Calculated properties

When WSe2 (2H polytype, P63/mmc) containing 3.2×10²⁰ O atoms per cm³ on 1% of its Se lattice sites (bulk layered crystal, periodic array of neutral dopants, at the undoped r2SCAN+rVV10 lattice, no spin-orbit coupling) is calculated with r2SCAN on r2SCAN+rVV10 geometries (remark: not checked against measurements), the energy of the conduction valley at 0.25 of the way from K to H relative to the band edge in the undoped host is 0.256 eV, the doping-induced change in the energy of the conduction valley at 0.25 of the way along K→H relative to the CBM is -0.022 eV, the energy separation of the K valence valley below the VBM in the pristine host is 0.224 eV and the change upon doping in how far the K valence valley lies below the VBM is 0.033 eV.

We ran TASK on r2SCAN+rVV10 geometries on 2H-WS2 (P63/mmc) with F on 6.25% of the S sites (2.3×10²¹ cm⁻³) (bulk layered crystal, periodic array of neutral dopants, at the undoped r2SCAN+rVV10 lattice, site symmetry m, no spin-orbit coupling) (remark: not checked against measurements; another form is close in energy, and other methods may prefer it) and found that its energy of the conduction valley at 0.25 of the way from K to H relative to the band edge in the undoped host is 0.023 eV.

When WSe2 (2H polytype, P63/mmc) containing 6.7×10²⁰ Sn atoms per cm³ on 4.17% of its W lattice sites (bulk layered crystal, periodic array of neutral dopants, at the undoped r2SCAN+rVV10 lattice, site symmetry -6m2, no spin-orbit coupling) is calculated with LAK on r2SCAN+rVV10 geometries (remark: not checked against measurements; another form is close in energy, and other methods may prefer it), the energy of the conduction valley at 0.25 of the way from K to H relative to the band edge in the undoped host is 0.262 eV, the doping-induced change in the energy of the conduction valley at 0.25 of the way along K→H relative to the CBM is -0.039 eV and the energy separation of the K valence valley below the VBM in the pristine host is 0.222 eV.

We ran TASK on r2SCAN+rVV10 geometries on 2H-WS2 (P63/mmc) with I on 1% of the S sites (3.7×10²⁰ cm⁻³) (bulk layered crystal, periodic array of neutral dopants, at the undoped r2SCAN+rVV10 lattice, no spin-orbit coupling) (remark: not checked against measurements; its carriers are neither clearly free nor bound) and found that its energy of the conduction valley at 0.25 of the way from K to H relative to the band edge in the undoped host is 0.022 eV.